Compound & Case & Functional & Remark & Mean ΔE$_{rxn}$ from zero up to this coverage [eV] & Mean ΔE$_{rxn}$ from 4.4 nm⁻² up to this coverage [eV] \\
\hline
GaAs(110) slab, initially bare, with Cl surface coverage of 5.9 atoms per square nanometre & reaction 1/2 Cl2(g) → Cl(surface), lateral cell area of 1.35 nm² & r2SCAN+rVV10 & this method missed its lab check on metals; a rebuilt layer, which a real surface needn't reach & -2.01 & -2.26 \\